First-principles data

1. MoO3(100)/ZnTe(100) heterointerface: r2SCAN+rVV10 with HSE06 band edges valence offset (film less substrate) -2.87 eV, conduction offset (film less substrate) -1.70 eV
2. BP(110)/SrNb2O6(010) heterointerface, coincidence cell 2: r2SCAN+rVV10 with HSE06 band edges valence offset (film less substrate) 3.72 eV, conduction offset (film less substrate) 1.16 eV
3. P-3m1 CaMg2As2(10-11) on Imma Zn2SnO4(001) [spinel (100)]: r2SCAN+rVV10 with HSE06 band edges valence offset (film less substrate) 2.40 eV, conduction offset (film less substrate) 1.43 eV
4. Ge2As2Te5(0001)/BaO2(110) heterointerface: r2SCAN+rVV10 with HSE06 band edges valence offset (film less substrate) 0.820 eV, conduction offset (film less substrate) -2.59 eV
5. Cmcm Gd3NbO7(100) on Fm-3m MgS(100), fit 2: r2SCAN+rVV10 with HSE06 band edges (remark: 4f levels left out) valence offset (film less substrate) -1.44 eV, conduction offset (film less substrate) -1.01 eV
6. Sr3As4(010)/hexagonal MoTe2(0001) heterointerface: r2SCAN+rVV10 with HSE06 band edges valence offset (film less substrate) 0.596 eV, conduction offset (film less substrate) 0.518 eV
7. R-3m MgAl2Se4(0001) on C2/c NdNbO4(22-1): r2SCAN+rVV10 with HSE06 band edges (remark: 4f levels left out) valence offset (film less substrate) 2.85 eV, conduction offset (film less substrate) -0.380 eV
8. CuBSe2(101)/KZnF3(110) heterointerface: r2SCAN+rVV10 with HSE06 band edges valence offset (film less substrate) 4.00 eV, conduction offset (film less substrate) -0.0315 eV
9. K2O(111)/K2PdCl6(111) heterointerface: r2SCAN+rVV10 with HSE06 band edges valence offset (film less substrate) 1.20 eV, conduction offset (film less substrate) 2.28 eV
10. P2/c MgWO4(010) on Pnma GeSe(100): r2SCAN+rVV10 with HSE06 band edges valence offset (film less substrate) -2.88 eV, conduction offset (film less substrate) 0.600 eV
11. Cm AlGa3N4(010) [wurtzite (11-20)] on Pca21 Bi2MoO6(120): r2SCAN+rVV10 with HSE06 band edges valence offset (film less substrate) 1.16 eV, conduction offset (film less substrate) 1.85 eV
12. Na3PaF8(110)/Si(110) heterointerface: r2SCAN+rVV10 with HSE06 band edges valence offset (film less substrate) -4.94 eV, conduction offset (film less substrate) 0.251 eV